- Ca3MgSnTe5 (space group #156): r2SCAN+rVV10 calculated band gap 0.91 eV